Task: estimate the DD-PBE0 on HSE06 geometries result for the Cl_C–As_Si pair in 4H-SiC (space group P63mc, #186) (4H polytype, charge +1, spin 1/2, on the hexagonal site of C and the hexagonal site of Si, about Cs symmetry, nucleus: C with 4 Si at 1.88 to 1.89 Å, 4.4 Å from the atom with the most spin).
Answer: ¹³C Fermi contact term a 22.6 MHz, anisotropic ¹³C HFC A_aniso (A∥ = A_iso + 2A_aniso) 1.36 MHz and Voronoi spin population of the atom 0.014 electrons